Crystal  Space group  System  Theory  Calculated lowest direct bandgap [eV]  lab value
Hf4Rh4Sb3As  P-43m  -  DFT (LDA)  1.038  -
cinnabar (HgS)  P3221  -1.5% biaxial strain in the (11-20) plane  DFT (LDA)  1.481  unstrained HgS (P3121): band gap = 2.0 eV (red form)